non-crystalline Ga-Zn oxide of metal composition Ga:Zn = 1:1, O atom (bonded to 1 Ga and 2 Zn; 2.34 Å from the defect) at interstitial H (charge -1; as a hydroxyl; nearest metals Zn at 2.4 Å, Ga at 2.4 Å, Zn at 2.4 Å, Zn at 2.6 Å and Ga at 3.2 Å) / LAK on r²SCAN geometries (remark: such values missed their lab check; a learned potential made the glass; metals trap two of the electrons; includes a lasting rearrangement of the glass; the sign means little, as η is near 1) / quadrupole coupling C_Q of ¹⁷O: -3.46 MHz
Ni at the Σ13 symmetric tilt grain boundary of bcc Mo with boundary plane (431) and tilt axis [-111], solute swapped for a Mo atom 2.3 Å from the plane of the boundary, one per 1.01 nm² of boundary area / r2SCAN (remark: this method missed its lab check) / segregation energy from a substitutional site in bulk Mo (negative if bound): -0.46 eV
ZrN (zirconium(III) nitride) (space group Fm-3m), substitutional Hf impurity at the Zr site (Hf_Zr), Δμ_i ≤ 0 and vacancy E_f ≥ 0 as the only bounds on the rich limits, no limits from other compounds / optB86b-vdW on r²SCAN geometries (remark: not checked against measurements) / solution energy (Zr-rich, Hf from bulk Hf): -0.29 eV / solution energy (N-rich, Hf from bulk Hf): -3.11 eV
gaseous SeCl3, name: selenium trichloride / binary-encounter-Bethe (BEB) theory on G0W0 levels//ωB97X-D3(BJ) (remark: not checked against measurements) / electron-impact ionization rate coefficient (Maxwellian electrons, kT = 2 eV): 3.4e-16 m³/s / electron-impact ionization rate coefficient (Maxwellian electrons, kT = 3 eV): 3.1e-15 m³/s / electron-impact ionization rate coefficient (Maxwellian electrons, kT = 5 eV): 2.1e-14 m³/s / electron-impact ionization rate coefficient (Maxwellian electrons, kT = 10 eV): 1.1e-13 m³/s
reaction SiCl* + H* → HCl* + Si* on Ni/Si-terminated NiSi(010) (axes b < a < c) / optB88-vdW//rev-vdW-DF2 (remark: not checked against measurements) / reaction energy (each species adsorbed separately): 1.63 eV
an extra Be atom in amorphous TiSi, relaxed from the largest voids, mean over sites / r2SCAN (remark: a learned potential made the glass) / magnetic moment of Be (at rest): 0 μB / distance from Be to its nearest atom (at rest): 2.14 Å
post-reaction adduct of the vapor-phase protonolysis Co(CH2CHCH2)(CO)3 + (CH3)3CNH2 → Co((CH3)3CNH)(CO)3 + CH3CHCH2, S = 0 / ωB97X-V / total Hirshfeld charge on the first reactant's atoms: 0.13 e
gas-phase dissociation Sb(SMe)3 → Sb(SMe)2 + SMe / PBE0-D3(BJ)//ωB97X-D3(BJ) (remark: not checked against measurements) / bond dissociation energy at 0 K: 2.43 eV
twin boundary on (50-53) in WC-type TaN / RPBE (remark: not checked against measurements; a lower structure may exist) / grain boundary energy: 2.316 J/m²
HfZrO4 (hafnium zirconate) (space group Pc), W–H complex (W_Hf–H_i), net magnetization 2 μB (q = +1), 1 μB (q = 0), metastable geometry for q = +1 / r2SCAN (remark: this method missed its lab check) / transition level above valence band (+1/0): 2.75 eV / transition level below conduction band (+1/0): 1.71 eV
step AlH3Br* + ZrBr3* → ZrHBr3* + AlH2Br* on ZrAl3(110) (D0_23 structure, Al-terminated) / rev-vdW-DF2 / Al-H distance in the transition state (breaking bond): 2.21 Å / H-Zr distance in the transition state (forming bond): 3.04 Å / magnitude of the transition state's imaginary frequency (rigid slab): 486 cm-1 / net Bader charge on the adsorbate in the transition state: -2.19 e / zero-point correction to the forward barrier: -0.04 eV
α-cristobalite SiO2(101) with 2.4 OSiMe3 and 2.4 OH per nm², band of the O-H stretch of OH bonded to Si (one mode per cell) at the reacting site before the step O-H* + SiMe3(NMe2) → O-SiMe3* + HNMe2, 1.6 nm² cell / rev-vdW-DF2 (remark: one of several forms of this termination) / mean length of the stretching bonds: 0.974 Å
hydroxylated (-111) surface of monoclinic ZrO2 with 4.5 bridging OH groups per nm², surface O atom (bonded to H and Zr, and to P of the adsorbate; 0.5 Å above the adsorbate-free surface's top heavy atom) beside reacted PCl3 (split into ClP (on O) and 2 × Cl (on Zr)), adsorbed at a surface density of 0.75 × 10¹⁴ per cm² / r²SCAN on r²SCAN+rVV10 geometries (remark: other products may be lower) / Bader charge of O (ground state): -1.39 e / Bader charge of O (with the core hole, counting its charge): -0.85 e
polar orthorhombic hafnium(IV) oxide (space group Pca21), Ti–Zr complex (Ti_Hf–Zr_Hf), charge -2, spin 1, about C1 symmetry, nucleus: Hf with 7 O at 2.06 to 2.28 Å, 3.51 Å from the atom with the most spin / r²SCAN on HSE06 geometries (remark: the electron may be partly the host's own) / net spin on the atom (in its Voronoi cell): 0.005 electrons
atomic I adsorbed on Si-terminated CoSi2(111) precovered with 4.0 (Cp) per nm², periodic surface cell of 1.49 square nanometres / r²SCAN+rVV10//rev-vdW-DF2 (remark: the same calculation in rev-vdW-DF2 missed its lab check on clean surfaces; the layer rearranges into a higher form than its reference, and a lower one may exist; the layer has a lower arrangement that the search missed) / adsorption energy (negative if bound): -2.11 eV
cubic diindium trioxide, Al–Si complex (Al_In–Si_In), charge state +1, C1 symmetry / HSE06 at r²SCAN's lattice (remark: the structure may be metastable in r2SCAN; the defect has a further local mode, which wasn't calculated) / mean distance from Si to 4 O neighbours (for the defect's Si): 1.683 Å / mean distance from Al to 2 O neighbours (for the defect's Al): 1.846 Å
fluorinated rutile SnO2(110), with 9.3 F per nm², reaction Sn(NH2)* + 3 F* → Sn vacancy + SnF3(NH2)(g) at a top Sn atom (originally bonded to 5 O and 1 F), 1.29 nm² cell / RPBE//r²SCAN+rVV10 (remark: not checked against measurements; a state may be metastable; sensitive to the slab's thickness) / desorption energy of the etch product: 2.56 eV
α-aluminum(III) oxide (space group R-3c), Y–vacancy complex (Y_Al–Vac_O), net magnetization 0 μB (q = +2), 1 μB (q = +1), metastable geometry for q = +2 / r2SCAN (remark: such energies were too low in their lab check) / vertical emission energy if radiative (electron capture at charge +2): 3.33 eV / vertical photoionization energy (electron release from charge +1): 6.03 eV / vertical emission energy if radiative (hole capture at charge +1): 1.12 eV / vertical photoionization energy (hole release from charge +2): 3.82 eV
Si(CH3)(OH)2–CH3 + OH⁻(aq) (Si–C cleavage, low-k SiCOH cluster model), plus 3 explicit H2O, etchant conc. 1 M, proceeding associatively / ωB97M-V/SMD//B3LYP-D4 (remark: this method missed its lab check; B3LYP-D4 and ωB97M-V disagree, so the saddle may be misplaced) / Gibbs energy barrier at 25 °C (largest rise from the reactants or any minimum reached first): 132.8 kJ/mol / log10 of the Eyring rate per bond in s⁻¹ (25 °C, 1 mol/L of etchant): -10.5 / log10 of the second-order Eyring rate constant per bond in L mol⁻¹ s⁻¹ (25 °C, dilute limit): -10.5
tetragonal Hf0.5Zr0.5O2:Se (P42/nmc), 6.25% anion-site substitution, zero pressure, one Hf16Zr16O60Se4 SQS / PBEsol (remark: the same calculation in r2SCAN+rVV10 missed its lab check; the tetragonal cell is distorted, and is tetragonal only on average) / energy relative to the polar Pca21 phase: 36.4 meV per formula unit
AlH(CH3)2(ads) on (Al,Sc)-terminated Al3Sc(111) with Br preadsorbed at 8.6 nm⁻², periodic surface cell of 1.16 square nanometres / rev-vdW-DF2 / net Bader charge on the adsorbate: 0.02 e / work function change on adsorption: -0.02 eV / highest harmonic wavenumber of the adsorbate: 3043 cm-1
otherwise H-covered Ge(001)-2×1, reaction BCl2* + H* → BCl* + HCl(g) (elimination from an adsorbed fragment; the group's Cl leaves with the other site's H, and its B atom bonds to that site) at neighbouring atoms of two dimers in one row (Ge-BCl2 and Ge-H), 2.56 nm² cell / r²SCAN+rVV10 / zero-point correction to the activation barrier: -0.10 eV / zero-point correction to the reaction energy (to the separated products): -0.07 eV
diamond cubic elemental silicon (space group Fd-3m), B–Se complex (B_Si–Se_Si), charge 0, spin 1/2, about Cs symmetry, nucleus: Si with 4 Si at 2.36 Å, 5.85 Å from the atom with the most spin, mean of 4 alike / r²SCAN on HSE06 geometries (remark: probably depends on the cell's size) / net spin on the atom (in its Voronoi cell): 0.006 electrons
the gas-phase dissociation Cu(nacnac)(C2H4) → Cu(nacnac) + C2H4, nacnac: N,N'-dimethyl-2,4-pentanediiminato / B2GP-PLYP-D3(BJ)//ωB97X-D3(BJ) (remark: not checked against measurements) / bond dissociation energy at 0 K: 1.48 eV